Computed values

compound	space group	system	functional	remark	surface energy σ [J/m²]	expt.
CaNd2Os3Si9 (111) surface	Fmm2	-	r2SCAN	-	1.50	-
AgIn23S48Sb8 (101) surface	Pm	-	r2SCAN	may be polar	0.21	-
Cr3O5	Cmcm	(023) surface	r2SCAN	-	1.22	-
As4HfO20Sc4Si (100) surface	Imma	-	r2SCAN	-	0.65	-
Au4Cu (01-15) surface	R-3m	-	r2SCAN	-	0.95	Cu0.2Au0.8 (alloy): mean surface energy = 1.14 J/m² (1123 K)
Ru2SbTi (114) surface	I4/mmm	-	r2SCAN	-	1.66	-
Ba5Bi3Ni (0001) surface	P63/mcm	-	r2SCAN	-	0.26	-
GeI2Sr3 (10-1) surface	C2/m	-	r2SCAN	-	0.36	-